DFT results

| crystal | symmetry | case | method | remark | ionisation energy [eV] |
|---|---|---|---|---|---|
| Al2BaSi2 (010) surface | Pnma | 4.3 Å film | WC | - | 3.28 |
| GaLiO2 (001) surface | P4_12_12 | 9.6 Å film | PBEsol+D3(BJ) | - | 6.39 |
| K2PdCl6 | Fm-3m | (111) surface, 23.0 Å film | HSE06@PBE | - | 7.86 |
| Ge3C | - | thin (11-20)-oriented layer, about 7 Å thick, with Sn for the outermost Ge | DFT (PBE) | - | 4.18 |
| Al3P2As (11-20) surface | P3m1 | 7.9 Å film | HSE06 hybrid DFT | - | 6.08 |
| ordered In0.75Ga0.25Se | Cm | freestanding sheet, 1 layer | HSE06@PBE | doubtful | 6.36 |
| Be3MgO4 (010) surface | Cm | 7.1 Å film | HSE06@PBE | - | 7.20 |
| ZrO2 | - | thin (010)-oriented layer, about 8 Å thick, with Hf for the outermost Zr | revPBE | - | 3.70 |
| AlBNP (010) surface | Cm | 7.7 Å film | DFT (PBEsol) | - | 4.53 |
| In3P2As (11-20) surface | P3m1 | 8.3 Å film | DFT-LDA | - | 5.28 |
| VNa3O4 (100) surface | I-42m | 12.5 Å film | DFT (PBEsol) | - | 5.41 |
| zinc-blende SnC | F-43m | (110) surface, 5.4 Å film, hydrogen-capped | MS2 | - | 4.82 |
| InBP2 (11-20) surface | R3m | 3.6 Å film | DFT (PBEsol) | - | 5.40 |
| zinc-blende AlP (110) surface | F-43m | 11.7 Å film | r2SCAN meta-GGA | - | 6.01 |
| wurtzite Si0.5Ge0.5 (10-10) surface | - | 10.3 Å film, hydrogen-capped | PBE0@PBE | - | 5.10 |
| zinc-blende BP (110) surface | - | 11.2 Å film | HSE06 hybrid DFT | - | 6.02 |